Calculated properties

According to DFT-r2SCAN, Ni2PtMo in Pmm2 has an electronic DOS in a window of about ±0.2 eV centered on the Fermi energy of 0.768 states/eV per atom, a ⟨v_F⟩ of 3.730 10⁵ m/s, an isotropically averaged Drude plasma energy of 5.252 eV, a ρ_0λ averaged over transport directions of 8.411 10⁻¹⁶ Ω m² and a structural energy difference relative to the I-4m2 form of 58.34 meV/atom.
According to DFT-HSE06, SnZnP2 in P-4m2 (+0.8% biaxial strain parallel to (001)) has a calculated minimum direct band gap of 1.357 eV. When unstrained SnZnP2 (I-42d) is measured, the band gap is 1.45 eV (298 K).
According to AM05, Al2CuAg in R3m has an electronic DOS in a window of about ±0.2 eV centered on the Fermi energy of 0.362 states/eV per atom, an isotropically averaged Drude plasma energy of 7.222 eV, an ab-plane unscreened plasma frequency of 7.335 eV, a c-axis Drude plasma frequency of 6.992 eV, a ρ_0λ averaged over transport directions of 9.615 10⁻¹⁶ Ω m² and a basal-plane ρλ of 8.953 10⁻¹⁶ Ω m².
At the HSE06+D3(BJ) level, GaCl in Cmcm (under uniaxial strain of -0.8% in the [001] direction) (remark: doubtful: it relaxed to a cell whose proportions differ from the given one's by over 8%) shows a calculated minimum direct band gap of 1.710 eV, a strain-induced change in total energy of 0.414 meV/atom and an applied uniaxial stress (σ > 0 for tension) of -0.637 GPa.
According to DD-RSH-CAM, Sc4Se5S in Pm has a calculated VBM–CBM gap of 2.19 eV.
At the DFT-r2SCAN level, InAlNa4I6 in C2/m shows an average volume per atom of 36.1 A^3/atom.
At the vdW-DF3-opt2 level, PtPd2Mg in P4/mmm shows a ΔE_f of -0.51 eV atom⁻¹.
At the DFT-HSE06 level, AuAgPt2 in P2/m (remark: without LO-TO splitting) shows an ω_max(Γ) of 198 cm⁻¹.
According to DFT-r2SCAN, Hf4NbMoC6 in C2/m has a calculated VBM–CBM gap of 0.00 eV.
At the DFT-r2SCAN level, SnS2 in I-42d shows an average volume per atom of 28.9 A^3/atom.
According to optB88-vdW, La3Sr3P3TeSe2 in Cm (remark: doubtful: it includes the strain energy of another functional's geometry) has a ΔE_f of -1.86 eV atom⁻¹.
According to MACE-MPA-0 (machine-learned potential), Zr4CO3 in P2/m (remark: doubtful: it relaxed to a cell whose proportions differ from the given one's by over 8%) has a frequency of the lowest Γ-point optical mode (negative values denote imaginary frequencies) of 82.53 cm⁻¹.
According to GAM, ScNaH4 in Cmcm has a ΔE_f of 0.00 eV atom⁻¹.
According to DFT (LDA), Hf2Ga in I4/mmm (on the lattice of Ti2Ga) has an electronic DOS in a window of about ±0.2 eV centered on the Fermi energy of 0.724 states/eV per atom and a ⟨v_F⟩ of 4.201 10⁵ m/s.
At the DFT-HSE06 level, Sc4SbTe4 in C2/m (under uniaxial strain of -1% in the [001] direction) shows an electronic DOS in a window of about ±0.2 eV centered on the Fermi energy of 0.273 states/eV per atom, a strain-induced change in total energy of 0.537 meV/atom and an applied uniaxial stress (σ > 0 for tension) of -0.639 GPa.
At the r2SCAN+rVV10 level, Cd6SSeTe4 in P3m1 shows a ΔE_f of -0.48 eV atom⁻¹.